DFT results

GGA-PBEsol run on LaSc3O6 in Imm2, -1% biaxial strain in the (010) plane finished: effective mass of electrons = 1.63 m₀
LDA run on Cu4In3Sn2Sb in P3m1 finished: N(E) within ~0.2 eV of E_F = 0.355 states/eV per atom
PET-OMAD-S (machine-learned potential) run on ordered Cd0.8Hg0.2Se0.4Te0.6 in No. 160 finished: lowest optical phonon frequency at Γ (imaginary shown as negative) = 17.48 cm-1
SevenNet-0 (machine-learned potential) run on Al2PtLa in No. 63 finished: V/N = 22 Å3/atom
HSE06 run on CuAu3 in No. 44 (remark: doubtful: it includes the strain energy of another functional's geometry) finished: energy relative to the Pmmn phase = 28.40 meV/atom
SOGGA run on Cu5GaAl4 in P4/mmm finished: E_form = -0.1 eV atom⁻¹
MACE-MPA-0 (machine-learned potential) run on NiPtRhOs in No. 47, (010) in-plane biaxial strain of +1.2% finished: strain energy per atom = 4.677 meV/atom, average in-plane normal stress (+ tensile, − compressive) = 4.377 GPa
r²SCAN run on TaW2B4 in Immm finished: E_form = -0.5 eV atom⁻¹
PET-OMAD-S (machine-learned potential) run on MoSc6O12 in No. 148 finished: stiffness matrix element C44 = 90.50 GPa, Poisson's ratio from the Hill-averaged bulk and shear moduli = 0.302, polycrystalline longitudinal sound velocity = 7.887 km/s, polycrystalline transverse sound velocity = 4.199 km/s, Debye temperature from elastic constants = 625.1 K
CHGNet 0.3.0 (machine-learned potential) run on Al5AuMoTa in No. 25, (100) in-plane biaxial strain of -0.5% (remark: doubtful: it relaxed to a cell whose proportions differ from the given one's by over 8%) finished: V/N = 16 Å3/atom
HSE06 run on AlGaInP3 in No. 107, in the unit cell of InGaAlAs3 finished: calculated bandgap energy = 0.0 eV
GGA-PBEsol run on NiCo2Ti3Si3 in No. 8, (001) in-plane biaxial strain of +0.75% finished: V/N = 14 Å3/atom
r²SCAN run on AgCoFeV in No. 47 (remark: doubtful: it relaxed to a cell whose proportions differ from the given one's by over 8%) finished: N(E) within ~0.2 eV of E_F = 0.645 states/eV per atom, average Fermi velocity = 3.606 10⁵ m/s, electron spin polarization in an energy window around E_F = -13.16 %, Hill shear modulus = 59.01 GPa, E_VRH = 150.8 GPa, largest single-site spin moment (m_max) = 2.824 μB
HSE06@PBE run on Pb2SbTaO6 in No. 148, pressure: 6 GPa finished: calculated direct gap E_g,dir = 1.845 eV
LDA run on ordered AgCl0.5I0.25Br0.25 in No. 82 finished: effective mass of electrons = 0.20 m₀
HSE06 run on CdPbSe2 in No. 186, -1.5% axial strain in the [11-20] direction finished: calculated direct gap E_g,dir = 1.735 eV
HSE06+D3(BJ) run on C2H3AuClN in No. 11, pressure: 2 GPa (remark: without LO-TO splitting) finished: top zone-centre optical mode = 3161 cm-1
r2SCANh run on C14H10 in P21, at 4 GPa finished: calculated bandgap energy = 3.2 eV
r²SCAN run on Ni5Ba6O15 in No. 155, pressure: 6 GPa finished: calculated bandgap energy = 0.7 eV
sX-LDA run on ordered In0.25Al0.75As in No. 38 (remark: doubtful: it includes the strain energy of another functional's geometry) finished: relative energy E_rel (reference: Pmm2 ordering) = 8.683 meV/atom
MACE-MPA-0 (machine-learned potential) run on NiMo2As in No. 11 finished: V/N = 14 Å3/atom
r²SCAN run on In4ZnP4Te in No. 160 finished: V/N = 26 Å3/atom
r²SCAN run on Ca3Ni8In in R3m, at 15 GPa finished: a = 4.807 Å, cell parameter along the c axis = 23.67 Å, crystal density = 7.411 g cm⁻³, avg. NN distance r_NN = 2.521 Å, minimum first-shell distance around Ni = 2.369 Å, d_max from Ni to its first coordination shell = 2.438 Å
evGW0@r2SCAN run on SnInAuTe4 in No. 82, in the unit cell of AgInSnTe4 finished: calculated direct gap E_g,dir = 0.904 eV
LDA run on Mn2GeI6 in No. 162 finished: V/N = 31 Å3/atom
B3LYP run on BiAs2SbSe2Te4 in No. 6 finished: calculated bandgap energy = 0.9 eV
SevenNet-0 (machine-learned potential) run on Al3NiPd2Zr3 in No. 189, +0.5% axial strain in the [11-20] direction (remark: doubtful: it relaxed to a cell whose proportions differ from the given one's by over 8%) finished: V/N = 17 Å3/atom
GGA-PBEsol run on HgAt2 in No. 122 finished: calculated direct gap E_g,dir = 0.631 eV
HSE06 run on ordered LiTaSe0.5Te1.5 in No. 156, pressure: 2 GPa finished: V/N = 20 Å3/atom
PBEsol+DMFT run on PtCo6Ni in No. 187 finished: highest long-lived on-site d-electron moment in the paramagnetic (PM) phase = 0.879 μB, maximum instantaneous local moment of a d shell = 1.650 μB, quasiparticle mass renormalisation = 2.293
MS-PBEl run on magnesium tetraboride in No. 62, (001) in-plane biaxial strain of +3.6% (remark: doubtful: the gap is so narrow that the bands may be inverted) finished: hole conductivity effective mass (directional harmonic mean) = 0.153 m₀
HSE06+D3 run on C4F6 in No. 166, pressure: 6 GPa finished: dilatation ΔV/V = -23.67 %